Simulation summary

We ran PET-OMat-S (machine-learned potential) on the MgCuP(110) surface (F-43m, No. 216) (8.2 Å thin film) and found that its surface energy is 0.69 J/m^2.
When the SnGe4S2Se3(11-20) surface (R3m, No. 160) (3.9 Å thin film) is calculated with DFT (r2SCAN) (remark: doubtful: it includes the strain energy of another functional's geometry), the surface energy is 0.10 J/m^2.
When PdNb2Te6 (C2/m, No. 12) is calculated with r²SCAN+rVV10, the ΔEf is -0.47 eV atom⁻¹.
We ran DFT (PBEsol) on the RbBr2Cl(010) surface (Cm, No. 8) (7.7 Å thin film) and found that its calculated energy band gap is 1.90 eV.
When the Nb2Ru3Al(110) surface (P4/mmm, No. 123) (8.8 Å thin film) is calculated with WC (remark: doubtful: it includes the strain energy of another functional's geometry), the surface energy is 2.39 J/m^2.
We ran DFT (r2SCAN) on In6N2AsPSb2 (Cm, No. 8) and found that its V/N is 25.3 A^3/atom.
We ran DD-RSH-CAM on Eu at the Ga position (EuGa) in rock-salt GaN (Fm-3m, No. 225) (on 1 of 27 sublattice sites) and found that its net spin magnetisation per cell is 6 Bohr magnetons and its largest atomic spin magnetic moment is 5.929 Bohr magnetons.
We ran AM05 on Te at the I position (TeI) (3-fold site) in SrI2 (Pbca, No. 61) (on 1 of 16 sublattice sites) and found that its net spin magnetisation per cell is 1 Bohr magnetons.
When cubic Rb3Bi is calculated with DFT (r2SCAN), the V/N is 45.6 A^3/atom.
When MnRhCoSi (F-43m, No. 216) is calculated with DFT (PBEsol), the density of electronic states g(E) within roughly 0.4 eV on either side of the Fermi level is 0.392 states/eV per atom, the spin polarization ratio near the Fermi energy is 36.14 % and the largest atomic spin magnetic moment is 3.295 Bohr magnetons.
We ran MS0 on Zn at the Al position (ZnAl) (site 1 of 2) in YScAlN3 (P3m1, No. 156) (on 1 of 8 sublattice sites) (remark: doubtful) and found that its net spin magnetisation per cell is 0.936 Bohr magnetons.
We ran r²SCAN+D3(BJ) on As4TeS5 (Cm) and found that its mean nearest-neighbour (NN) distance of tellurium for a coordination number of 3 is 2.734 angstrom and its mean nearest-neighbour (NN) distance of sulfur for a coordination number of 3 is 2.511 angstrom.
When La substituting for W in WAl12 (Im-3) (1 in 4) is calculated with MS0 (remark: doubtful: it includes the strain energy of another functional's geometry), the substitution energy E_sub is 3.46 eV.
We ran HSEsol on the RhPt8Al2(001) surface (C2/m, No. 12) (5.9 Å thin film) and found that its density of electronic states g(E) within roughly 0.2 eV on either side of the Fermi level is 0.552 states/eV per atom.
We ran hybrid DFT (HSE06) on Hf4ZrC2N3 (I4mm) and found that its density of electronic states g(E) within roughly 0.4 eV on either side of the Fermi level is 0.211 states/eV per atom.
We ran hybrid DFT (HSE06) on the Mg2La3In(110) surface (P4/mmm, No. 123) (8.3 Å thin film) and found that its vacuum work function is 3.25 eV.